Simulation summary

[r²SCAN] As1 Ga1 [F-43m], ordered alloy with S on 1 of 8 As sites, neutral Ga8As7S supercell, space group F-43m, uniaxial tension along [111], all other stress components relaxed: distance between the Ga-S neighbours that the load stretches most (at 0% tensile strain) = 2.472 Å, distance between the Ga-S neighbours that the load stretches most (at 1% tensile strain) = 2.489 Å, distance between the Ga-S neighbours that the load stretches most (at 2.5% tensile strain) = 2.517 Å, distance between the Ga-S neighbours that the load stretches most (at 5% tensile strain) = 2.592 Å, distance between the Ga-S neighbours that the load stretches most (at 7.5% tensile strain) = 2.694 Å, distance between the Ga-S neighbours that the load stretches most (at 10% tensile strain) = 2.848 Å